## gaseous VCl3(SMe)⁻, triplet, anion of: trichloro(methanethiolato)vanadium
ωB97X-D3(BJ) results
Hirshfeld charge on the V atom: 0.21 e
Hirshfeld charge on each Cl atom: -0.31 e
Hirshfeld charge on the methanethiolato ligand: -0.27 e
Hirshfeld spin population on the V atom: 1.83
Hirshfeld spin population on each Cl atom: 0.04
Hirshfeld spin population on the methanethiolato ligand: 0.03

## amorphous In-Ga-Zn oxide (In:Ga:Zn = 4:2:3), H atom (neighbours Ga at 1.81 Å (which has 4 O), In at 1.84 Å (4 O); nearest O at 2.31 and 2.39 Å) at interstitial H (charge -1; as H on metal; nearest metals Ga at 1.8 Å, In at 1.8 Å, Zn at 2.5 Å, In at 2.8 Å and Ga at 2.8 Å)
HSE06 on r2SCAN geometries results
remark: such values missed their lab check, which had only other elements; a learned potential made the glass; usually not the lowest form at this charge
quadrupole coupling C_Q of ²H: 0.067 MHz
field-gradient asymmetry η: 0.14

## CuAl2 (I4/mcm), free-standing 0.57 nm thick (110) film, 5 atomic layers, both faces Al-terminated and cut 1.35 Å above the next Al layer, with 4.9 O atoms/nm² adsorbed in an ordered layer on the top face, 300 K, current along [1-1-1]
PBEsol on rescaled r2SCAN geometries results
remark: not checked against measurements
ballistic conductance per width: 3.00 G₀/nm
ballistic conductance per cross-sectional area: 0.411 ×10¹⁵ S/m²
ratio to the bulk's ballistic conductance per area: 0.418
ratio to the bulk's conductivity (at the same constant relaxation time): 0.293
ratio to the clean film's ballistic conductance (along the same crystal direction): 0.368

## wurtzite Al0.75Sc0.25N in which Zn replaces 18.8% of the cations and 6.25% of the N sites are left vacant for charge compensation, zero external stress, random alloy modelled by one Al27Sc12Zn9N45 SQS
DFT-LDA results
remark: not checked against measurements
lattice constant a: 3.249 Å
lattice constant c: 4.993 Å

## RhAl (Pm-3m), F migration by the interstitial mechanism, under 1 bar of F2, as if the solution stayed dilute and no compound formed
RPBE + harmonic transition-state theory on rescaled r2SCAN geometries and vibrations results
remark: not checked against measurements
log10 of the permeability in atoms/(m s) (100 °C): -4.0
log10 of the permeability in atoms/(m s) (400 °C): 5.9
log10 of the permeability in atoms/(m s) (800 °C): 10.5

## an isolated pair of neutral Y and Au atoms, lowest electronic state found, head-on collision, by centre-of-mass energy
scalar-relativistic Hartree-Fock results
remark: not checked against measurements
distance of closest approach (at 1000 eV): 0.723 Å
distance of closest approach (at 3000 eV): 0.527 Å

## otherwise H-covered Si(001)-2×1, band of the Ge-H stretch of GeH bonded to Cl and two Si (one mode per cell) at the reacting site before the step Cl* + H* → HCl(g) (with one atom from each of two neighbouring top atoms that aren't dimerised (GeH-Cl and GeH-H); each site atom also has an outer H), 2.4 nm² cell
DFT (PBEsol) results
mean length of the stretching bonds: 1.557 Å

## alpha-alumina (R-3c), zirconium at the aluminum position (ZrAl), charge 0, spin 1/2, about C1 symmetry, nucleus: Al with 6 O at 1.80 to 2.00 Å, 3.25 Å from the atom with the most spin
DD-PBE0 on HSE06 geometries results
remark: the isotropic part lacks core polarization
isotropic ²⁷Al hyperfine coupling a: 15.8 MHz
axial ²⁷Al hyperfine coupling b (A∥ = a + 2b): 0.85 MHz

## monoclinic HfO2 (P21/c), interstitial Co, charge +2, spin 1/2, about Ci symmetry, nucleus: Hf with 7 O at 2.05 to 2.23 Å and 1 Co at 2.53 Å, 2.53 Å from the atom with the most spin, mean of 2 alike
HSE06 hybrid DFT results
net spin on the atom (in its Voronoi cell): -0.004 electrons
net d spin on the atom (in its PAW sphere): -0.003 electrons

## absorbed moisture (a single H2O, molecular or as two -OH groups) in InGaZnO4 quenched to the amorphous state at 3 K/ps, at a site beside a void where it rests at charge 0 as two hydroxyls, with O bonded to Zn at 1.94 Å, Zn at 2.10 Å, In at 2.24 Å, and O bonded to Zn at 2.13 Å, In at 2.23 Å, In at 2.26 Å, Fermi level at the conduction band minimum, against water vapour
DD-PBE0 results
remark: a learned potential made the glass; not checked against measurements, and a related check on crystals missed; without dispersion; one site in one model
formation energy (charge 0): -0.78 eV

## gaseous Mo(CO)(PH3), name: carbonyl(phosphine)molybdenum
r2SCAN-D4//ωB97X-D3(BJ) results
remark: the singlet is spin-contaminated, so the true gap is probably about twice this; a ground state's spin is unsure; the neutral has a lower form
electronic energy of the singlet relative to the triplet: 0.19 eV

## N on O's site in amorphous In-Ga-Zn oxide (In:Ga:Zn = 10:1:1), at an O site originally bonded to In at 2.07 Å, In at 2.10 Å, In at 2.16 Å
r2SCAN meta-GGA results
remark: a learned potential made the glass; not checked against measurements, and a related check on crystals missed; one site in one model; in a larger cell the conduction band may take its electrons
reaction energy of filling the O vacancy (negative if favourable) (from ½N2, charge 0 when empty and -1 when filled, Fermi level at the conduction band minimum): 1.57 eV
reaction energy of filling the O vacancy (negative if favourable) (from ½N2, charge +2 when empty and -1 when filled, Fermi level at the conduction band minimum): 2.54 eV

## the aqueous cleavage of the Si-N bond of Si(NH2)3-N(CH3)2 (a cluster model of SiCN) by H3PO4, 3 further explicit waters, etchant at 1 mol/L, associative path
ωB97M-V/C-PCM//B3LYP-D4 results
remark: this method missed its lab check
Gibbs energy of the reactant complex relative to the separated reactants (25 °C): -26.6 kJ/mol
Gibbs energy of the first transition state relative to the separated reactants (Si-O forms and H transfer, 25 °C): 11.2 kJ/mol
Gibbs energy of the intermediate relative to the separated reactants (adduct, 25 °C): -82.9 kJ/mol
Gibbs energy of the second transition state relative to the separated reactants (Si-N breaks, 25 °C): -35.4 kJ/mol
Gibbs energy of the product complex relative to the separated reactants (25 °C): -88.7 kJ/mol

## MoOI2 adsorbed on Mo(111)
detailed balance with unit sticking on RPBE//rev-vdW-DF2 results
remark: the same calculation in rev-vdW-DF2 missed its lab check on binding energies; a bond is so stretched that an adsorbate may be little more than its pieces
log10 of the desorption rate constant in s⁻¹ (200 °C): -37.5
log10 of the desorption rate constant in s⁻¹ (300 °C): -27.7
log10 of the desorption rate constant in s⁻¹ (400 °C): -20.8

## monoclinic zirconia (P21/c), manganese at the zirconium position (MnZr)
DD-RSH-CAM results
remark: this method missed its lab check on levels
emission width at 300 K (electron capture at charge -1): 0.87 eV

## ZnCl2 adsorbed on Ru(0001)
detailed balance with unit sticking on r2SCAN+rVV10//rev-vdW-DF2 results
remark: the same calculation in rev-vdW-DF2 missed its lab check on binding energies; some starts fell apart, so it may be short-lived
log10 of the desorption rate constant in s⁻¹ (200 °C): -8.3
log10 of the desorption rate constant in s⁻¹ (300 °C): -4.3
log10 of the desorption rate constant in s⁻¹ (400 °C): -1.5

## thermal ALD of NiSi2 on Si-terminated NiSi2(111) from NiCp(NO), then SiH3N(CH3)2, doses: 10 Pa for 2 s then 100 Pa for 10 s, with 5 s purges
a mean-field microkinetic model on RPBE//rev-vdW-DF2 (worse than guessing on published processes) results
remark: this model missed its lab check; growth from the precursor alone may be false; the model has no sink for the precursor's carbon, so any that stays limits growth; saturation is unsure, as dense layers rebuild the surface; no growth of NiSi2; that may be false, as this functional puts deposition too far uphill
net Ni growth per cycle (100 °C): 0.00 atoms/nm²
net Si growth per cycle (100 °C): 0.00 atoms/nm²

## wurtzite aluminum nitride (P63mc), iron at the aluminum position (FeAl), orientation-averaged, defect charge +1, spin moment 4 μB, concentration 1·10²⁰ cm⁻³, neglecting scattering by free electrons and holes
r2SCAN + T-matrix and Boltzmann transport results
remark: this method missed its lab check on dopants that give free carriers; leaves out scattering by the defect's spin or reorientation; sensitive to a small gap between the defect's levels
lattice thermal conductivity at 300 K (with only the defect's mass change): 229 W/(m K)

## the gas-phase dissociative electron attachment e⁻ + NiCl(NH2) → Ni(NH2) + Cl⁻
B2GP-PLYP-D3(BJ)//ωB97X-D3(BJ) results
remark: not checked against measurements; spin-contaminated; an electronic state is unsure
thermochemical threshold energy at 0 K: 1.15 eV

## aluminum (Al) (Fm-3m), free-standing (111) slab, 0.92 nm thick,, thickness 4 ML, temperature 300 K, current direction [10-1]
r2SCAN meta-GGA results
remark: not checked against measurements
ballistic conductance per width: 15.7 G₀/nm
ballistic conductance per cross-sectional area: 1.32 ×10¹⁵ S/m²
ratio to the bulk's ballistic conductance per area: 0.964
ratio to the bulk's conductivity (at the same constant relaxation time): 0.794

## SrCd2Ga2 (I4/mmm), r2SCAN structure
r2SCAN meta-GGA results
product ρλ of resistivity and mean free path (constant mean free path, along a): 17.5 ×10⁻¹⁶ Ω m²
product ρλ of resistivity and mean free path (constant mean free path, along c): 11.3 ×10⁻¹⁶ Ω m²
product ρλ of resistivity and mean free path (constant mean free path, from the conductivity's mean over directions): 14.8 ×10⁻¹⁶ Ω m²

## clean GaSb(110), reaction Te (adatom) + Sb (top layer) → Te (top layer) + Sb (adatom) (an adatom's exchange into the top layer), 1.58 nm² cell
transition-state theory on RPBE//r2SCAN+rVV10 results
remark: not checked against measurements; a spin crossing wasn't calculated; a structure isn't fully relaxed; its electronic state is in doubt
log10 of the rate constant of crossing the barrier in s⁻¹ (from an intermediate, 400 °C): 5.8
log10 of the rate constant of crossing the barrier in s⁻¹ (from an intermediate, 550 °C): 7.0
log10 of the rate constant of crossing the barrier in s⁻¹ (from an intermediate, 700 °C): 7.9

## isolated system of one neutral niobium atom and one neutral iridium atom, CM-frame energies, classical scattering off the repulsive wall of the lowest electronic state found
scalar-relativistic CCSD(T) results
remark: not checked against measurements
momentum-transfer cross section (at 100 eV): 4.78 Å²
momentum-transfer cross section (at 300 eV): 3.27 Å²
momentum-transfer cross section (at 1000 eV): 1.95 Å²
momentum-transfer cross section (at 3000 eV): 1.09 Å²

## amorphous TiO2 surface with an OH density of 4.1 nm⁻², reaction OH* + BuSH → SBu* + H2O (BuSH = butanethiol), supercell area 1.46 nm², p_gas = 10 Pa
transition-state theory on r2SCAN+rVV10 results
remark: not checked against measurements; one patch of a glass that a learned potential made
Arrhenius activation energy of desorption of the gaseous product (250 °C): 0.71 eV
log10 of the prefactor of desorption of the gaseous product in s⁻¹ (250 °C): 16.8
log10 of the rate constant of desorption of the gaseous product in s⁻¹ (250 °C): 10.0

## LaMgGa (P-62m), r2SCAN lattice parameters and atomic positions
r2SCAN + SOC + Boltzmann transport with a constant mean free path results
remark: not checked against measurements
transverse orbital magnetoresistance Δρ/ρ (averaged over three axes, with field times mean free path at 100 T nm): 3.6 %
transverse orbital magnetoresistance Δρ/ρ (averaged over three axes, with field times mean free path at 1000 T nm): 120 %
longitudinal orbital magnetoresistance Δρ/ρ (averaged over three axes, with field times mean free path at 100 T nm): 1.1 %
longitudinal orbital magnetoresistance Δρ/ρ (averaged over three axes, with field times mean free path at 1000 T nm): 14 %

## gaseous chd, name: 1,3-cyclohexadiene
ωB97X-D3(BJ) results
zero-point energy: 3.365 eV

## amorphous Si3N4 surface with 4.3 NH2 nm⁻² and 4.3 NH nm⁻², B2H6 adsorbed, 1.16 nm² supercell
transition-state theory on HSE06-D3(BJ)//r2SCAN+rVV10 results
remark: not checked against measurements; one patch of a glass that a learned potential made; the slab has a lower form
Arrhenius activation energy of molecular desorption (250 °C): 0.35 eV
log10 of the rate constant of molecular desorption in s⁻¹ (150 °C): 10.6
log10 of the rate constant of molecular desorption in s⁻¹ (250 °C): 11.4
log10 of the rate constant of molecular desorption in s⁻¹ (350 °C): 12.0
log10 of the rate constant of molecular desorption in s⁻¹ (450 °C): 12.3

## a-InZnO (In:Zn = 1:1), Zn atom (neighbours O at 1.92, 1.97, 2.00 and 2.18 Å; H at 1.72 Å; nearest metal Zn at 2.95 Å; 1.72 Å from the defect) at interstitial H (charge 0; as H on metal; nearest metals Zn at 1.7 Å, Zn at 1.8 Å, In at 2.4 Å, Zn at 3.2 Å and In at 3.3 Å)
LAK on r2SCAN geometries results
remark: a learned potential made the glass; the structure isn't a minimum in HSE06; this form is never the stable one in HSE06
net s spin on the atom (in its PAW sphere): -0.009 electrons
net p spin on the atom (in its PAW sphere): 0.001 electrons
net d spin on the atom (in its PAW sphere): 0.079 electrons

## gas-phase electron-impact dissociative ionization e + GaFCl2 → GaCl2⁺ + F + 2e
r2SCAN-D4//ωB97X-D3(BJ) results
remark: not checked against measurements
thermochemical threshold energy at 0 K: 13.37 eV

## EtI adsorbed on bare Cu(111), molecularly adsorbed at 1.14 per nm²
rev-vdW-DF2 results
remark: the same calculation in r2SCAN+rVV10 missed its lab check
adsorption energy (negative if bound): -0.68 eV

## H/Si0.5Ge0.5(100)-(2×1) with two H per dimer, one on each atom, O atom (in O2; bonded to O, and to Si of the surface) of reacted O3 (split into O (on Si) and O2 (on Ge and Si)), adsorption density 0.82 nm⁻²
r2SCAN on r2SCAN+rVV10 geometries results
remark: one random arrangement of the alloy; other products may be lower
Bader charge of O (ground state): -0.88 e

## dipolar dissociation (DD) channel e⁻ + MoCl2Br3 → Br⁻ + [MoCl2Br2]⁺ + e⁻ (gas phase)
ωB97M-V//ωB97X-D3(BJ) results
remark: not checked against measurements
thermochemical threshold energy at 0 K: 6.53 eV